Simulation summary

* Ag₁₄GaSn (space group Amm2): rVV10 density of states within about 0.4 eV of the Fermi level 0.285 states/eV per atom
* BaCu₂Ge (space group C2/m): r2SCAN meta-GGA volume 22.0 Å³ per atom
* KPb₂C₂O₆F (space group P6₃/mmc), two-dimensional crystal, 2-layer stack: rVV10 ionization energy 5.26 eV
* Co₅GeSi₄ (space group P4/m), (110) surface, d_slab = 9.1 Å: HSE06 hybrid DFT computed band gap 0.00 eV
* B2 IrAl (space group Pm3̄m): r2SCAN meta-GGA (remark: doubtful) density of states within about 0.4 eV of the Fermi level 0.325 states/eV per atom
* YSc₂WHf₃N₈ (space group C2/m): DFT (PBEsol) formation energy -1.71 eV per atom
* Ir₃Pt (space group I4/mmm), neutral carbon interstitial defect (Cᵢ), 32-atom simulation cell, Pt-rich chemical potentials: r2SCAN meta-GGA formation energy 2.19 eV
* ScNiAl₄ (space group P2₁/m), (110) surface, d_slab = 7.6 Å: r2SCAN meta-GGA surface energy 1.73 J/m²
* Zr₂TiGeO₈ (space group C222), vanadium-on-titanium substitution, sublattice concentration 1/4: BEEF-vdW net spin moment of the cell 0.999 μB, largest spin moment on one atom 0.954 μB
* CeAgGe, (112̄0) slab, ~9 Å thick, outermost Ce replaced by Nd: DFT (PBEsol) mean distance to the nearest neighbour 2.733 Å, height between the outermost atoms 6.897 Å, distance from a replaced site to the nearest atom of the rest of the film 3.038 Å
* HfZrS₃Se (space group C2/m), two-dimensional crystal, 3-layer stack: HSEsol electron effective mass 0.38 electron masses
* Zr₄AlN₂ (space group Cmcm), neutral zirconium vacancy (V_{Zr}) (3-fold site), 28-atom supercell, elemental reference states: r²SCAN+D3(BJ)-ATM formation energy 2.76 eV
* BaPbO₂ (space group Pmc2₁): HSE06+D3 (remark: doubtful) hole mass (harmonic mean over directions) 0.477 m_e
* Ca₄Se₃ (space group R3̄m), (101̄1) surface, d_slab = 10.6 Å: r2SCAN meta-GGA (remark: doubtful: the cells may differ in a second way, such as a distortion that only some of them made, so their differences needn't come from the stated change) density of states within about 0.2 eV of the Fermi level 0.281 states/eV per atom
* NaPdO₆I (space group P312), (112̄0) surface, d_slab = 5.1 Å: r2SCAN meta-GGA electron affinity 6.95 eV
* NaBTiO₄ (space group I4̄): HSE06 hybrid DFT computed band gap 5.95 eV
* SnSi₇C₈ (space group C2), neutral carbon vacancy (V_{C}) (site 4 of 4), cell size N_atoms = 48: HISS+SOC computed widest gap near the Fermi level 1.549 eV, computed gap between filled and empty levels 1.012 eV
* Rh₃Pt (space group I4/mmm), (100) surface, d_slab = 7.6 Å: HSE06 hybrid DFT density of states within about 0.2 eV of the Fermi level 1.231 states/eV per atom
* PtSe₂ (space group R3̄m), two-dimensional crystal, 5-layer stack: optB88-vdW electron affinity 4.83 eV
* Au₂SiSb₅Se₆ (space group P1), pair arrangement: intermediate: r2SCAN meta-GGA (remark: doubtful: it includes the strain energy of another functional's geometry) interaction energy of the pair (negative for attraction) 0.118 eV
* Ba₂Zn₃In₂ (space group C2/m), neutral native zinc interstitial (Znᵢ), cell size N_atoms = 28: DFT (PBEsol) largest shift of a host atom 0.666 Å
* ScAsTe (space group P4/nmm), (100) surface, d_slab = 9.7 Å: v2-sregTM density of states within about 0.2 eV of the Fermi level 0.484 states/eV per atom
* AuCu₇Sn₈ (space group P2/m), neutral copper vacancy (V_{Cu}) (site 2 of 5), cell size N_atoms = 32: HSE06 hybrid DFT density of states within about 0.4 eV of the Fermi level 0.287 states/eV per atom
* RuRh₂Ga₃ (space group P4/mmm), (101) surface, d_slab = 8.5 Å: r2SCAN meta-GGA mean distance to the nearest neighbour 2.495 Å, distance between the film's outermost nuclei 7.351 Å, shortest distance between two atoms 2.449 Å
* InTiF₅ (space group Imm2): DFT (PBEsol) transverse speed of sound in a polycrystal 1.389 km/s, elastic Debye temperature 175.6 K
* B₂CS (space group I4̄2d), gallium-on-boron substitution (Ga_{B}), sublattice concentration 1/32: PBE0 computed widest gap near the Fermi level 2.815 eV, computed gap between filled and empty levels 2.815 eV
* Zr₂SnPtSe₈ (space group P3m1), sulfur-on-selenium substitution (S_{Se}) (site 3 of 8), sublattice concentration 1/32: optPBE-vdW substitution energy -0.51 eV
* TaSn₄S₆Se₄ (space group P3m1), arsenic-on-sulfur substitution (As_{S}) (site 6 of 6), sublattice concentration 1/18: rVV10 substitution energy 1.72 eV
* millerite (NiS), (112̄0) surface, d_slab = 4.7 Å: DFT (PBEsol) surface energy 0.87 J/m²
* NiAs-type TiS, platinum-on-titanium substitution (Pt_{Ti}), sublattice concentration 1/18: r2SCAN meta-GGA density of states within about 0.4 eV of the Fermi level 0.658 states/eV per atom
* Hf4NO (space group P21/c), (110) surface, 9.3 Å film: r2SCAN meta-GGA mean distance to the nearest neighbour 2.154 Å, distance between the film's outermost nuclei 7.983 Å, shortest distance between two atoms 2.054 Å
* L12 Pt₃In (space group Pm3̄m), molybdenum-on-indium substitution (Mo_{In}), sublattice concentration 1/8: DFT-LDA (remark: doubtful: it includes the strain energy of another functional's geometry) substitution energy -0.30 eV